Simulation summary

[HSE06] scheelite-type LuVO4 (I4_1/a, tetragonal), point defect Se_{O}, with 6.25% selenium: lattice constant a = 5.080 Å, lattice constant c = 11.31 Å, mean distance from the doped site to its nearest neighbour = 2.252 Å, change in volume per atom = 6.848 %
[PBEsol] V5Cr4 (I4/mmm, tetragonal): density of states within about 0.2 eV of the Fermi level = 0.955 states/eV per atom
[PBEsol+SOC] Zr2MnCu(110) surface (P4/mmm, tetragonal), d_slab = 4.5 Å (remark: doubtful: it includes the strain energy of another functional's geometry): surface energy = 1.83 J/m²
[r²SCAN] Ga3N2P(100) surface (C2, monoclinic), d_slab = 15.2 Å: ionization potential = 5.79 eV